N12 gives C4Hf2NbSi (P3m1) a density of states within about 0.2 eV of the Fermi level of 0.397 states/eV per atom.
PBEsol+SOC predicts that LuOSn (P4/nmm) has a density of states within about 0.2 eV of the Fermi level of 0.195 states/eV per atom.
DFT (r2SCAN) gives Hf3Cu (P4/mmm) a density of states within about 0.2 eV of the Fermi level of 0.796 states/eV per atom, a mean Fermi velocity of 2.740 10⁵ m/s, a shear modulus (Hill average) of 53.99 GPa, a Young's modulus (Hill average) of 140.7 GPa, a Poisson's ratio (Hill average) of 0.303 and a longitudinal speed of sound in a polycrystal of 3.861 km/s.
DFT-PBEsol gives Br5ClCrCs2 (I4mm) (biaxially strained by -2.4% in the (001) plane) a density of states within about 0.2 eV of the Fermi level of 0.895 states/eV per atom, a spin polarisation near the Fermi level of 80.04 %, a largest spin moment on one atom of 2.188 μB, an energy relative to the unstrained cell of 1.135 meV/atom and a mean in-plane stress, positive in tension of -0.403 GPa.
r2SCAN+rVV10 gives Fe4PtPd (F-43m) (-1% uniaxial strain along [001]) a density of states within about 0.2 eV of the Fermi level of 0.481 states/eV per atom, a spin polarisation near the Fermi level of -53.17 %, a largest spin moment on one atom of 2.842 μB, an energy relative to the unstrained cell of 0.694 meV/atom and a uniaxial stress, positive in tension of -1.697 GPa.
GW (G₀W₀@PBEsol) gives CuLaO3 (Pm-3m) a density of states within about 0.2 eV of the Fermi level of 0.207 states/eV per atom.
WC gives ordered ScW0.5Mo0.5 (P4mm) a density of states within about 0.2 eV of the Fermi level of 0.789 states/eV per atom and a mean Fermi velocity of 3.267 10⁵ m/s.
hybrid DFT (HSE06) predicts that FeV6W (Amm2) has a density of states within about 0.2 eV of the Fermi level of 0.851 states/eV per atom.
DFT (LDA) predicts that Ni7Pt (P-6m2) (keeping the CoNi7 lattice) has a density of states within about 0.2 eV of the Fermi level of 1.756 states/eV per atom, a spin polarisation near the Fermi level of -72.25 %, a largest spin moment on one atom of 0.672 μB, a magnetocrystalline anisotropy (positive for an easy axis) of 0.083 meV/atom, a magnetocrystalline anisotropy per volume (positive for an easy axis) of 1.324 MJ/m³ and an orbital moment of the most magnetic element of 0.033 μB.
DFT-PBEsol predicts that Au3InNi (I4mm) has a density of states within about 0.2 eV of the Fermi level of 0.528 states/eV per atom.
WC predicts that TiTaMn4 (F-43m) has a density of states within about 0.2 eV of the Fermi level of 1.299 states/eV per atom, a spin polarisation near the Fermi level of 20.42 % and a largest spin moment on one atom of 0.803 μB.
SOGGA predicts that NbSiSe (P4/nmm) (+1.6% biaxial strain in the (001) plane, other dimensions held) has a density of states within about 0.2 eV of the Fermi level of 0.445 states/eV per atom.
DFT (LDA) predicts that Ge2SnTe4 (C2/m) (ε_biax = -2.4% in the (001) plane, all other strains zero) has a density of states within about 0.2 eV of the Fermi level of 0.387 states/eV per atom.
vdW-DF-C09 gives LaSc2Si4 (Immm) (biaxially strained by -0.5% in the (001) plane) a density of states within about 0.2 eV of the Fermi level of 0.440 states/eV per atom.
DFT (LDA) predicts that PuSn (Fm-3m) (remark: not the ground state) has a density of states within about 0.2 eV of the Fermi level of 5.427 states/eV per atom, a mean Fermi velocity of 1.030 10⁵ m/s, a spin polarisation near the Fermi level of 73.31 %, an elastic constant C11 of 167.6 GPa, an elastic constant C12 of 7.20 GPa and an elastic constant C44 of -9.02 GPa.
hybrid DFT (HSE06) predicts that rock-salt mercury(II) selenide has a density of states within about 0.2 eV of the Fermi level of 0.428 states/eV per atom and a mean Fermi velocity of 6.123 10⁵ m/s.
DFT (r2SCAN) gives MnP-type WP (Pnma) (+1.8% shear strain between [001] and [100]) a density of states within about 0.2 eV of the Fermi level of 0.369 states/eV per atom, an energy relative to the unstrained cell of 2.730 meV/atom and a shear stress of 3.287 GPa.
DFT-PBEsol predicts that BaCuGa3 (I4mm) (biaxially strained by +1.6% in the (001) plane) has a density of states within about 0.2 eV of the Fermi level of 0.434 states/eV per atom, an energy relative to the unstrained cell of 2.617 meV/atom and a mean in-plane stress, positive in tension of 1.302 GPa.
DFT (LDA) gives Cr (elemental chromium) (P63/mmc) a density of states within about 0.2 eV of the Fermi level of 1.591 states/eV per atom and a mean Fermi velocity of 2.593 10⁵ m/s.
DFT-PBEsol predicts that AuSr2Zn3 (Imm2) has a density of states within about 0.2 eV of the Fermi level of 0.644 states/eV per atom.
DFT (r2SCAN) predicts that a freestanding sheet of MoNbS4 has a density of states within about 0.2 eV of the Fermi level of 0.438 states/eV per atom.
DFT-PBEsol predicts that AlFe3Mo2 (P4/mmm) has a density of states within about 0.2 eV of the Fermi level of 0.747 states/eV per atom, a spin polarisation near the Fermi level of 27.92 % and a largest spin moment on one atom of 1.863 μB.
DFT-PBEsol predicts that Co3Ga2In2 (R-3m) (biaxially strained by -0.75% in the (10-10) plane) has a density of states within about 0.2 eV of the Fermi level of 0.838 states/eV per atom, an energy relative to the unstrained cell of 1.203 meV/atom and a mean in-plane stress, positive in tension of -1.695 GPa.
DFT-PBEsol predicts that Al2CIr2Ni4 (P4/mmm) has a density of states within about 0.2 eV of the Fermi level of 0.243 states/eV per atom.